Simulation summary

Within HSE06, Pt3Co (space group I4/mmm) is found to have a density of states within about 0.2 eV of the Fermi level of 0.673 states/eV per atom, a spin polarisation near the Fermi level of -47.53 % and a largest spin moment on one atom of 2.425 μB. Measurements on Pt3Co (L1_2 ordered, Pm-3m) find an ordered moment of 1.64 μB (for Co, bulk, chemically ordered, polarized neutron scattering). Co3Cr (space group P6_3/mmc) was studied in TM (remark: doubtful), where its density of states within about 0.2 eV of the Fermi level equals 0.689 states/eV per atom, its spin polarisation near the Fermi level equals -53.33 % and its largest spin moment on one atom equals 1.347 μB. Within r2SCAN, Sn2Ir2Ce(100) (space group P4/nmm) (film thickness 8.8 Å) is found to have a density of states within about 0.2 eV of the Fermi level of 0.891 states/eV per atom and a largest spin moment on one atom of 0.020 μB. AlRu3Ti2 (space group P4/mmm) was studied in LDA, where its density of states within about 0.2 eV of the Fermi level equals 0.411 states/eV per atom. Within SG4, Au6Zr2Sc(100) (space group C2/m) (film thickness 8.6 Å) is found to have a density of states within about 0.2 eV of the Fermi level of 0.611 states/eV per atom. Pd4Cr(110) (space group I4/m) (film thickness 4.3 Å) was studied in MVS (remark: not the ground state), where its density of states within about 0.2 eV of the Fermi level equals 1.193 states/eV per atom, its spin polarisation near the Fermi level equals 65.70 % and its largest spin moment on one atom equals 3.608 μB. A slab cut parallel to the (110) plane of GaCuLaCa (~10 Å thick) was studied in HISS, where its density of states within about 0.2 eV of the Fermi level equals 0.324 states/eV per atom. Within HSE06, Pd5Sc4Ca (space group P4/mmm) is found to have a density of states within about 0.2 eV of the Fermi level of 0.437 states/eV per atom.